Calculations on CrV₂O₅ in C2/c with HSE06 hybrid DFT yield a maximum local moment m_max of 2.41 Bohr magnetons, a μ_0M of 0.00 T and an energy of the lowest non-ferromagnetic order relative to the ferromagnetic state of -5 meV per magnetic atom.
Calculations on CeAu₂Al₂ in P4/nmm with r2SCAN meta-GGA yield a maximum local moment m_max of 1.00 Bohr magnetons, a μ_0M of 0.00 T, an unsigned degree of spin polarisation at E_F of 0.00 % and an energy of the lowest non-ferromagnetic order relative to the ferromagnetic state of -12 meV per magnetic atom.
With r2SCAN+U+rVV10, we obtain for NiGeO₃ in R-3 a maximum local moment m_max of 1.69 Bohr magnetons, a μ_0M of 0.00 T and an energy of the lowest non-ferromagnetic order relative to the ferromagnetic state of -3 meV per magnetic atom.
With r2SCAN+rVV10, we obtain for Ca₂GdO₃ in P-3m1 a maximum local moment m_max of 6.95 Bohr magnetons, a μ_0M of 0.00 T, an unsigned degree of spin polarisation at E_F of 0.00 % and an energy of the lowest non-ferromagnetic order relative to the ferromagnetic state of -34 meV per magnetic atom.